Simulation summary

the elementary step CH3NC(CH3)NCH2* + * → CH3NC(CH3)NCH* + H* on Ru(10-15) was studied in harmonic transition-state theory on RPBE//rev-vdW-DF2, where its log10 k_fwd (s⁻¹) at 200 °C equals 0.7, its log10 k_fwd (s⁻¹) at 300 °C equals 2.8, its log10 k_fwd (s⁻¹) at 400 °C equals 4.2, its log10 of the reverse rate constant in s⁻¹ at 300 °C, per site at unit coverages equals 5.7 and its log10 of the reaction probability per gas-surface collision at 300 °C equals 0.0.